ScOBr in C2/m was studied in r²SCANh, where its calculated E_gap equals 4.53 eV.

Within rVV10, Sn₃S₅Se in P31m is found to have a lowest q = 0 optical phonon frequency ν_opt (minus sign if imaginary) of 60.81 1/cm.